crystal, space group, system, theory, energy of the lowest unoccupied d state relative to the CBM (G0W0 on HSE06) [eV]
infinite-layer CaCuO₂, -, -, spin-polarised G0W0 from HSE06, 0.25
Fe2AlVO6, R3, start: HSE06, spin-polarised G0W0 from HSE06, 0.00
Cu₃HgMnSbO₆, "C2, #5", start: HSE06, spin-polarised G0W0 from HSE06, 4.26
Ag₂Cu(SO₄)F₂, "Cm, #8", start: HSE06, spin-polarised G0W0 from HSE06, 0.34
zinc indium molybdenum oxide ZnInMoO₄, "Imma, #74", start: HSE06, spin-polarised G0W0 from HSE06, 1.70
indium molybdenum oxide InMoO₃, "R32, #155", start: HSE06, spin-polarised G0W0 from HSE06, 1.32
manganese tantalum molybdenum oxide Mn₂TaMoO₆, "R3, #146", start: HSE06, spin-polarised G0W0 from HSE06, 0.00
copper beryllium oxide Cu₂BeO₄, "Fd3̄m, #227", start: HSE06, spin-polarised G0W0 from HSE06, 0.00
cadmium nickel oxide CdNiO₂, "R3̄m, #166", start: HSE06, spin-polarised G0W0 from HSE06, 2.27
LiCuMnGeO4, I-4, start: HSE06, spin-polarised G0W0 from HSE06, 3.41
lithium niobium oxide Li₄NbO₅, "P1̄, #2", start: HSE06, spin-polarised G0W0 from HSE06, 3.99
FeV(BO₃)₂, "P2/c, #13", -, spin-polarised G0W0 from HSE06, 0.00
Cu3CdMnAsO6, C2, start: HSE06, spin-polarised G0W0 from HSE06, 3.60
magnesium molybdenum oxide MgMo₂O₅, "Cmcm, #63", -, spin-polarised G0W0 from HSE06, 0.00
calcium manganese fluoride CaMn₂F₆, "P3̄m1, #164", start: HSE06, spin-polarised G0W0 from HSE06, 2.39